Calculated properties

Crystal & Symmetry & System & Method & Result \\
\hline
AgNbO4 & P-1 & - & r2SCAN & cell volume per atom 12.7 A^3/atom \\
As$_2$S$_9$ & R32 & - & G0W0 with spin-orbit coupling & theoretical band gap 3.94 eV \\
Rb2Cu2HfTe4 & P42/mcm & - & GLLB-SC & theoretical difference between the direct and fundamental band gaps (GLLB-SC) 0.23 eV \\
cesium lithium molybdate & F$\bar{4}$3m & (110) slab & r2SCAN+rVV10 & IP 6.92 eV \\